First-principles data

Task: estimate the r²SCAN with semicore states result for an O atom (bonded to 3 In and 1 Ga at 1.82 to 2.24 Å) in amorphous InGaZnO4 (cooled at 270 K/ps) (defect-free, quenched sample 7) (remark: such values missed their lab check; a learned potential made the glass).
Answer: quadrupole coupling C_Q of ¹⁷O -2.66 MHz